Computed values

formula; space group; case; theory; remark; result
MnCoTe₂; P4̄m2; sheet, layer number N = 1; PBEsol+DMFT; -; "largest lasting moment of a d shell in the paramagnet 3.189 μB; largest instantaneous moment of a d shell 3.434 μB"
NaCoNi2O6; C2/m; (010) surface, 12.5 Å film; r2SCAN; -; ionization potential 6.0 eV
Ge6SnSe8; R-3; -; HISS; -; calculated band gap 1.0 eV
Ca₃Ag₂Zn; P4/mmm; Zr_Ca defect (next to 4 Ag and 4 Zn), substituted fraction x = 1/12; LDA; doubtful: it includes the strain energy of another functional's geometry; substitution energy 0.2 eV